Calculated properties

Formula & Space group & System & Method & Remark & Result \\
\hline
Rb2ZnO2 & I4/mmm & gap: HSE06, wavelength: 291, thickness: 500 & r²SCAN+rVV10 with independent particles and HSE06's gap, where absorption reaches 1 per μm & 0.92 eV above the gap & photon energy at α = 1 × 10⁴ cm⁻¹ 4.36 eV \\
Ge2P2Se6 & Pc & gap: HSE06, wavelength: 589, thickness: 500 & r²SCAN+rVV10 with independent particles and HSE06's gap, where absorption reaches 1 per μm & by direct transitions alone, 0.18 eV above the indirect gap & photon energy at α = 1 × 10⁴ cm⁻¹ 2.37 eV \\
Al3AsSe3 & Cm & - & r²SCAN+rVV10 with independent particles and HSE06's gap, where absorption reaches 1 per μm & 1.10 eV above the gap & photon energy at α = 1 × 10⁴ cm⁻¹ 3.08 eV \\
Rb3Au3Sb2 & R-3m & - & r²SCAN+rVV10 with independent particles and r²SCAN+rVV10's gap, where absorption reaches 1 per μm & by direct transitions alone, 0.33 eV above the indirect gap & photon energy at α = 1 × 10⁴ cm⁻¹ 1.61 eV \\
BiSCl & Pnma & - & r²SCAN+rVV10 with independent particles and r²SCAN+rVV10's gap, where absorption reaches 1 per μm & by direct transitions alone, 0.25 eV above the indirect gap & photon energy at α = 1 × 10⁴ cm⁻¹ 2.40 eV \\
La2CBr2 & R-3m & - & r²SCAN with independent particles and rev-vdW-DF2's gap, where absorption reaches 1 per μm & - & photon energy at α = 1 × 10⁴ cm⁻¹ 0.57 eV \\
NbOBr2 & C2 & gap: HSE06, wavelength: 473, thickness: 500 & r²SCAN+D4 with independent particles and HSE06's gap, where absorption reaches 1 per μm & by direct transitions alone, 0.31 eV above the indirect gap & photon energy at α = 1 × 10⁴ cm⁻¹ 2.12 eV \\
zircon-type ScAsO4 & I41/amd & - & an independent-particle absorption spectrum (r²SCAN, shifted to HSE06's gap) & - & photon energy at α = 1 × 10⁴ cm⁻¹ 6.43 eV; high-frequency dielectric constant ε_∞ in the independent-particle approximation 3.57; polarization-dependent absorption edge shift 0.05 eV; α(589 nm) 0.00 per μm; optical birefringence at 589 nm 0.123; calculated offset of the absorption edge above E_g 0.42 eV \\
TiSn2O4 & P4_2/mbc & - & an independent-particle absorption spectrum (r²SCAN, shifted to HSE06's gap) & by direct transitions alone, 0.06 eV above the indirect gap & photon energy at α = 1 × 10⁴ cm⁻¹ 2.01 eV \\
BiCdO3 & R3 & gap: HSE06, wavelength: 589, thickness: 500 & r²SCAN with independent particles and HSE06's gap, where absorption reaches 1 per μm & by direct transitions alone, 0.33 eV above the indirect gap & photon energy at α = 1 × 10⁴ cm⁻¹ 1.92 eV \\
TlAu(CN)4 & C2/m & gap: HSE06, wavelength: 589, thickness: 500 & r²SCAN with independent particles and HSE06's gap, where absorption reaches 1 per μm & by direct transitions alone, 0.21 eV above the indirect gap & photon energy at α = 1 × 10⁴ cm⁻¹ 5.27 eV \\
YCuMgS3 & Cmcm & - & r²SCAN with independent particles and HSE06's gap, where absorption reaches 1 per μm & by direct transitions alone, 0.59 eV above the indirect gap & photon energy at α = 1 × 10⁴ cm⁻¹ 2.68 eV \\